[r2SCAN+D3(BJ)] (010) ZnP2 surface (Pna21), 5.1 Å film: WF = 4.99 eV
[r²SCAN] (110) Au2AgZn surface (P4/mmm), 4.2 Å film (remark: doubtful): WF = 4.56 eV
[r2SCAN+SOC] (11-20) CuInSn surface (R-3m), 8.9 Å film: WF = 4.32 eV
[optB88-vdW] (11-20) BaPd2Ge surface (R-3m), 13.1 Å film: WF = 2.82 eV
[WC] CrP2, (100) film, about 7 Å thick, with W for the outermost Cr (remark: doubtful: the pseudopotential, basis or grid may have caused an error): WF = 4.86 eV
[r2SCAN+D3(BJ)] Ta2TiPt2Se10 (Cm), sheet, 1 layer: WF = 5.22 eV
[SG4] (010) TiAl2 surface (Pmmn), 7.5 Å film: WF = 3.96 eV
[DFT-LDA] Au4Ag3In2, (001) film, about 8 Å thick (on the ordered crystal's own axes), with Ni for the outermost Ag: WF = 4.59 eV
[MS-PBEl] Ca4Sn2N, (001) film, about 7 Å thick (on the ordered crystal's own axes), with Sr for the outermost Ca: WF = 2.61 eV
[r²SCAN] MnAu2Ag (I-4m2), (100) surface, 8.0 Å film: WF = 4.47 eV
[GGA-PBEsol] (100) HfMn4As2 surface (P42/mnm), 6.9 Å film (remark: doubtful): WF = 4.29 eV
[HISS] (100) CaSc2Zn9 surface (C2/m), 8.5 Å film: WF = 3.92 eV
[HISS] (101) Ti3Ru2Pt surface (P4/mmm), 5.9 Å film: WF = 3.53 eV
[r²SCAN] Zr2ZnAl, (010) film, about 8 Å thick (on the ordered crystal's own axes): WF = 3.34 eV
[HSE12s] Zr4CoGa (P4/mcc), (110) surface, 9.2 Å film: WF = 3.23 eV
[r²SCAN] (100) V4Pd surface (Fmmm), 9.2 Å film: WF = 3.88 eV
[r2SCAN+rVV10] VTaCSe2 (P3m1), sheet, 1 layer (remark: doubtful): WF = 4.93 eV
[GGA-PBEsol] (0001) V4Mo surface (R-3m), 8.7 Å film: WF = 3.79 eV
[r²SCAN] (010) CaPtSi surface (P21/c), 5.7 Å film: WF = 3.54 eV
[r²SCAN] (001) W3Cr2 surface (P4/mmm), 7.6 Å film: WF = 4.35 eV
[GGA-PBEsol] (100) WCo3 surface (Pmmn), 4.0 Å film: WF = 5.10 eV
[optB86b-vdW] (001) Sc5GeS4 surface (I4/m), 10.4 Å film: WF = 3.34 eV
[GGA-PBEsol] Pt5Ni (P-62m), (10-10) surface, 12.2 Å film: WF = 5.35 eV
[TM] (110) TaMo8 surface (I4/mmm), 13.3 Å film: WF = 4.60 eV